DFT results

crystal  case  functional  remark  result
m-Hf0.5Zr0.5O2 (110) slab in vacuum (P21/c, 8 cation layers)  strained -1.5% along both in-plane axes, Hf and Zr on alternating atomic planes, nothing adsorbed  one-shot HSE06 on r²SCAN+rVV10 orbitals and geometries  this method missed its lab check; the k-mesh can miss a band edge  ionization energy (IE) from the bulk VBM to the higher of the two faces' vacuum levels 7.01 eV; depth of the bulk valence band maximum below the lower of the two surface vacuum levels 6.96 eV
a free-standing (001) film of 4 cation layers cut from brookite (Pbca) TiO2  indexed on a 9.2 × 5.4 × 5.1 Å cell, bare  HSE06 on r²SCAN+rVV10 geometries  not checked against measurements; the k-mesh can miss a band edge  mean IE of the two faces 7.97 eV; EA (average of both surfaces) 4.19 eV; calculated energy band gap (counting any surface states) 3.78 eV
freestanding (011)-oriented ZrO2 thin film 8 cation layers thick, cut from the ferroelectric orthorhombic Pca2_1 phase  polarization along c, 1 NH2⁻ adsorbed on the positive surface and 1 H⁺ on the negative surface per 38 Å² cell  one-shot HSE06 on r²SCAN+rVV10 orbitals and geometries  this method missed its lab check; sensitive to the arrangement of H; the k-mesh can miss a band edge  ionisation potential from the bulk valence band maximum at the positively polarised face 7.71 eV; ionization energy from the bulk VBM at the negative polar surface 6.87 eV
freestanding (001)-oriented HfO2 thin film 6 cation layers thick, cut from the ferroelectric orthorhombic Pca2_1 phase  polar axis ∥ c, HCl coverage of 2 per 26 Å² cell on each face, face signs from as-cut P  one-shot HSE06 on r²SCAN+rVV10 orbitals and geometries  not checked against measurements; the film left that phase as it relaxed, and what it became depends on the search; sensitive to the arrangement of H; the k-mesh can miss a band edge  ionisation energy of the positively polarised face 8.59 eV; ionization potential of the negatively polarized surface 8.61 eV; electron affinity (EA) on the face with positive polarisation charge 3.41 eV; P− surface electron affinity 3.42 eV; calculated energy band gap (counting any surface states) 5.19 eV